Calculated properties

We ran ωB97M-V/SMD//B3LYP-D4 with 12 explicit outer waters on [Ce(C3H2O4)2(H2O)4] in aqueous solution (square antiprismatic, singlet, ligand bound by 4 carboxyl O; ligand, in any protonation state: malonate) and found that its summed IAO partial charge of the outer waters is 0.22 e.
When a shorted capacitor of polar (Pca21) HfO2 (111) between Ru(0001) electrodes (6 cation planes thick, hcp Ru strained to fit the film, abrupt single-domain model, polarization counted from cubic fluorite, with 1/2 O added and 1/2 H added for each outermost cation at its top interface, polarized away from the top interface) is calculated with r2SCAN+rVV10 (remark: the same calculation in HSE06 missed its lab check), the n-type Schottky barrier with polarisation pointing away from the interface is 2.56 eV, the n-type SBH (polarization into the interface) is 2.35 eV, the hole SBH at the interface on the tail side of the polarization vector is 2.37 eV and the hole barrier height for polarization directed toward the interface is 2.58 eV.
When a Ga atom (bonded to 5 O; to 4 O without the defect; 3.84 Å from the defect) at an O vacancy (charge +2; the missing O was bonded to 1 In, 2 Ga and 1 Zn; nearest metals In at 2.2 Å, Ga at 2.3 Å, Ga at 2.3 Å, Zn at 2.4 Å and Ga at 3.2 Å) in amorphous phase of In-Ga-Zn-O with 1:2:1 cation stoichiometry is calculated with HSE06 on r2SCAN geometries (remark: such values missed their lab check; a learned potential made the glass; includes a lasting rearrangement of the glass), the ⁷¹Ga NMR quadrupolar coupling parameter C_Q is -7.5 MHz.
We ran r2SCAN-D4/SMD//B3LYP-D4 on ethylenediamine-mediated hydrolysis of the Si–O linkage in the SiO2 model compound Si(OSiH3)3-OH under aqueous conditions (3 further explicit waters, etchant at 1 mol/L, a second alternative to the lowest path found, associative path) (remark: this method missed its lab check) and found that its effective activation Gibbs energy at 25 °C (maximum rise above the lowest preceding minimum, reactants included) is 60.8 kJ mol⁻¹.
We ran optB88-vdW on rev-vdW-DF2 geometries on an ordered monolayer of the thiol C2H6S (R-SH → RS* + H*, R = ethyl, H* on a surface anion) on bare GaN(10-10) (4.06 molecules per nm², 2 per cell) (remark: this kind of calculation missed its lab check; such changes were mostly too negative) and found that its vacuum level shift ΔE_vac on coating, excluding band bending is -0.90 eV.
When the Sn_In-C_O complex in c-In2O3 (in its lowest form at each charge) is calculated with DFT-HSE06 (remark: the pair may not be bound; not checked against measurements), the relaxation volume ΔV_rel of the +2 charge state, Fermi energy at the valence band edge is 5.1 Å³ and the relaxation volume at charge +2, Fermi level at the bottom of the conduction band is 17.0 Å³.
When an In atom (bonded to 5 O; 2.93 Å from the defect) at an O vacancy (charge +2; the missing O was bonded to 1 In and 2 Ga; nearest metals Ga at 2.1 Å, Ga at 2.2 Å, In at 2.9 Å, In at 3.3 Å and Ga at 3.4 Å) in amorphous In-Ga oxide (In:Ga = 1:2) is calculated with LAK on r2SCAN geometries (remark: such values missed their lab check, which had only other elements; a learned potential made the glass), the C_Q(¹¹⁵In) is -484 MHz.
When MgZnO2 (Pmc21) with Mo on 6.25% of the Mg sites (1.3×10²¹ cm⁻³) (ordered alloy, periodic array of neutral dopants, at the undoped r2SCAN lattice, site symmetry 1, no spin-orbit coupling) is calculated with HSE06 on r2SCAN geometries (remark: not checked against measurements; another form is close in energy, and other methods may prefer it), the calculated second-lowest majority-spin in-gap impurity band, mean energy above the VBM is 2.97 eV, the calculated second-lowest majority-spin in-gap impurity band bottom above the VBM is 2.94 eV, the calculated top of the second-lowest majority-spin impurity band in the gap above the valence band edge is 2.98 eV, the filling of the second-lowest majority-spin dopant-induced band in the gap is 100 %, the Mo-projected weight of the second-lowest majority-spin impurity band within the bandgap is 70 % and the 2nd-lowest majority-spin in-gap IB weight on Mo's neighbors is 22 %.
We ran HSE06 on r2SCAN geometries on a Ga atom (bonded to 5 O; 3.53 Å from the defect) at an O vacancy holding one H (charge +1; as H on metal; the missing O was bonded to 2 In and 2 Zn; nearest metals In at 1.9 Å, Zn at 2.0 Å, Zn at 2.4 Å, In at 2.6 Å and Ga at 3.5 Å) in amorphous In-Ga-Zn oxide (In:Ga:Zn = 5:1:3) (remark: such values missed their lab check; a learned potential made the glass; the sign means little, as η is near 1) and found that its ⁷¹Ga NMR quadrupolar coupling parameter C_Q is -12.4 MHz.
When interstitial H in amorphous In-Si-Zn oxide (In:Si:Zn = 3:1:2) (charge 0, with H bonded to Zn at 1.73 Å, Zn at 1.87 Å, and 2.19 Å from the nearest O) is calculated with DFT-r2SCAN (remark: a learned potential made the glass), the net charge on H by Bader partitioning is -0.13 e.
When an added C atom (bonded to 1 C at 1.37 Å and 2 Si at 1.77 to 1.79 Å; 6.8 Å into the 4H-SiC from the interface at the Si face (0001) of 4H-SiC) at interstitial C (charge 0; spin moment 2 μB; 6.8 Å into the 4H-SiC from the interface at the Si face (0001) of 4H-SiC) in a stack of 4H-SiC with SiO2 films on its polar faces is calculated with DFT-HSE06 (remark: one small model of the interface), the q_IAO(C) in the ground state is -0.64 e.
We ran r2SCAN with half a core hole on an O atom (neighbours Ga at 1.83 Å (which has 3 O), Ga at 1.88 Å (4 O), Zn at 2.01 Å (4 O); 1.74 Å from the defect) at an O vacancy (charge 0; the missing O was bonded to 1 In, 1 Ga and 1 Zn; nearest metals Zn at 2.1 Å, In at 2.3 Å, Ga at 2.5 Å, Ga at 2.6 Å and Zn at 3.2 Å) in amorphous phase of In-Ga-Zn-O with 3:2:1 cation stoichiometry (1 eV broadening, energy scale calibrated to ZnO's measured peak) (remark: such values missed their lab check; a learned potential made the glass) and found that its O K-edge absorption onset at a cross section of 0.25 Mb is 531.70 eV, its O K-edge XAS centroid (528–548 eV) is 539.48 eV, its energy of the 1st of 4 peaks in the oxygen K-edge X-ray absorption spectrum is 537.2 eV, its absorption peak position E_peak at the O K edge (peak 2 of 4) is 540.2 eV, its O K-edge photoabsorption peak location (no. 3 of 4) is 543.6 eV and its oxygen K-edge absorption peak energy (4th of 4 peaks) is 545.2 eV.
When the V_C-Al_C complex in C (Fd-3m) (charge 0, spin 1/2, about Cs symmetry) is calculated with DFT-HSE06, the total aluminum spin population is 0.02 electrons and the total carbon spin population is 0.98 electrons.
When an ordered monolayer of the alcohol C12H26O (R-OH → RO* + H*, R = dodecyl, H* on a surface anion) on clean monoclinic ZrO2(001) (2.48 molecules per nm², 2 per cell) is calculated with r2SCAN+rVV10 on rev-vdW-DF2 geometries (remark: not checked against measurements; the surface may rebuild to a lower form; includes a rearrangement of the surface), the energy of reaction per attached molecule starting from the unfunctionalised substrate and the gas (negative if downhill) is -3.07 eV.
When the band of the Hf-O stretch of O bonded to Ge and Hf (mixed with the skeletal bend at Ge bonded to four O; one mode per cell) at the reacting site after the step Ge-O-H* + Hf(NMe2)4 → Ge-O-Hf(NMe2)3* + HNMe2 (earlier: GeCl4 binds at O-H and loses Cl as HCl, then H2O replaces the grafted group's Cl with OH, releasing HCl (three times)) on α-cristobalite SiO2(101) with 4.9 single silanols per nm² (1.6 nm² cell) is calculated with DFT-PBEsol (remark: such values missed their lab check in r2SCAN+rVV10; the product may have lower forms; less sure, as it couples to atoms that were held), the harmonic normal-mode frequency is 478 1/cm.
When the reaction Ru(CO)5* → Ru(CO)4* + CO* on Ru(0001) precovered with 7.5 NH per nm² (1.59 nm² cell) is calculated with RPBE//rev-vdW-DF2 (remark: the layer has a lower arrangement that the search missed; any barrier to entering the layer is left out; the top lies below the separated reactants or products), the Ea,app (from the gas-phase reactant) is -1.67 eV.
When the band of the bend of CH bonded to two C (mixed with the bend of CH bonded to two C and two Co; the highest in wavenumber of 3 such; one mode per cell) at the reacting site after the step aniline → NHPh* + H* (aniline dissociates at a bond to H) on bare Co(0001) (0.8 nm² cell) is calculated with r2SCAN+rVV10 (remark: the product may have lower forms), the share of the assigned vibration in the band is 25 %.
When diffusion of the Si self-interstitial along the (211) twin boundary in C11b MoSi2 is calculated with DFT-r2SCAN (remark: not checked against measurements), the migration barrier in the easiest direction minus the bulk's, plus the segregation energy is -2.82 eV.
We ran DFT-PBEsol on a foreign Co atom on the (111) crystal face of Cu (Fm-3m) (unreconstructed, with the B step (close-packed, with a triangular microfacet), on the vicinal (332) surface with terraces 11.7 Å wide, one Co per 7.6 Å of step, with Co as an adatom on the terrace, in an fcc hollow) and found that its height relative to the unrelaxed terrace is 1.71 angstrom and its nearest Co–Cu separation is 2.31 angstrom.
When H2 adsorbed on Ir(211) precovered with 14.6 F per nm² (1.09 nm² cell) is calculated with rev-vdW-DF2 (remark: this method missed its lab check on clean surfaces; an adsorbed state may be short-lived; it may split as it lands; the layer has a lower arrangement that the search missed), the adsorption energy penalty vs. the clean surface (positive = weaker binding) is 0.00 eV.
We ran TASK on r2SCAN+rVV10 geometries on HfS2 (P-3m1) with P on 1.04% of the S sites (3.1×10²⁰ cm⁻³) (bulk layered crystal, periodic array of neutral dopants, at the undoped r2SCAN+rVV10 lattice, no spin-orbit coupling) (remark: not checked against measurements) and found that its calculated mean in-gap impurity-band position ⟨EIB⟩ − E_VBM (minority spin) is 0.60 eV, its calculated lowest energy of the in-gap impurity band in the minority-spin channel with respect to the valence band edge is 0.58 eV, its calculated top of the minority-spin in-gap impurity band relative to the VBM is 0.62 eV, its minority-spin in-gap impurity band filling is 0.0 %, its projection of the spin-down (minority) in-gap impurity band onto the P atom is 37 % and its contribution from the neighbours of P to the impurity band in the band gap (minority spin) is 20 %.
We ran rev-vdW-DF2 on an ordered monolayer of the carboxylic acid C8H8O2 (R-COOH → RCOO* + ½ H2, R = benzyl) on clean Al(111) (3.63 molecules per nm², 1 per cell) (remark: not checked against measurements; a thicker slab binds a little more weakly) and found that its energy of reaction per attached molecule starting from the unfunctionalised substrate and the gas (negative if downhill) is -2.31 eV and its energy change per unit area on reaction of the gas with the uncoated surface (negative if energy is released) is -8.4 eV/nm².
When the N_i-Ti_Hf complex in monoclinic HfO2 (P21/c) (net spin 1 μB at charge -2 and 0 μB at charge -3, in a metastable form at charge -2) is calculated with DFT-r2SCAN (remark: one charge is never the lowest (negative U); the same atoms are lower as another defect; the host also self-traps holes; such barriers missed their lab check, and real ones can be far lower), the Marcus barrier for hole capture in charge state -3 is 0.06 eV.
When one N2 molecule in glassy GeO2 (at one cell's bottleneck, in a ring of 8 Ge and 8 O atoms, centred 1.38 Å from the nearest atom of the undisturbed glass, closest contact N to O 2.63 Å) is calculated with r2SCAN on r2SCAN+rVV10 geometries (remark: not checked against measurements; a learned potential made the glass; bonds of the glass change), the bottleneck energy of the easiest permeation path through the glass, relative to the permeant in vacuum is 1.61 eV and the bottleneck energy of the easiest diffusion path through the glass, relative to the most stable site is 1.72 eV.